Calculated properties

compound, symmetry, theory, result
Fe6AlSn, P4/mmm, DFT-r2SCAN, field gradient Vzz (Al) 0.09 ×10²¹ V/m²; field gradient's asymmetry (Al) 0.00; quadrupole coupling size (Al) 0.321 MHz; highest NQR line (Al) 0.096 MHz; field gradient Vzz (Sn) 1.60 ×10²¹ V/m²; field gradient's asymmetry (Sn) 0.00
SrPd2As2, P4/mmm, DFT-r2SCAN, field gradient Vzz (Sr) -1.73 ×10²¹ V/m²; field gradient's asymmetry (Sr) 0.00; quadrupole coupling size (Sr) 12.8 MHz; highest NQR line (Sr) 2.13 MHz; field gradient Vzz (As) 16.5 ×10²¹ V/m²; field gradient's asymmetry (As) 0.00
Y2PdAuGa4, #38, DFT-r2SCAN, field gradient Vzz (Pd) 3.36 ×10²¹ V/m²; field gradient's asymmetry (Pd) 0.94; quadrupole coupling size (Pd) 53.6 MHz; highest NQR line (Pd) 14.3 MHz
AgGaCr4S8, #216, DFT-r2SCAN, field gradient Vzz (Cr) -0.62 ×10²¹ V/m²; field gradient's asymmetry (Cr) 0.27; quadrupole coupling size (Cr) 2.24 MHz; highest NQR line (Cr) 1.13 MHz
Ba3Al2SnSi, Imm2, DFT-r2SCAN, field gradient Vzz (Sn) -3.76 ×10²¹ V/m²; field gradient's asymmetry (Sn) 0.56; field gradient Vzz (Si) 1.39 ×10²¹ V/m²; field gradient's asymmetry (Si) 0.43
Rb2KScBr6, #14, r2SCAN+rVV10, field gradient Vzz (Rb) -1.74 ×10²¹ V/m²; field gradient's asymmetry (Rb) 0.20; quadrupole coupling size (Rb) 5.63 MHz; highest NQR line (Rb) 2.83 MHz; field gradient Vzz (K) 0.47 ×10²¹ V/m²; field gradient's asymmetry (K) 0.39
Ti4NiSb2, I4/mcm, DFT-r2SCAN, field gradient Vzz (Ti) 2.15 ×10²¹ V/m²; field gradient's asymmetry (Ti) 0.30; quadrupole coupling size (Ti) 12.8 MHz; highest NQR line (Ti) 2.73 MHz; field gradient Vzz (Ni) 1.53 ×10²¹ V/m²; field gradient's asymmetry (Ni) 0.00
Zr5NiRu4, #123, DFT-r2SCAN, field gradient Vzz (Ni) 3.73 ×10²¹ V/m²; field gradient's asymmetry (Ni) 0.00; quadrupole coupling size (Ni) 14.6 MHz; highest NQR line (Ni) 7.30 MHz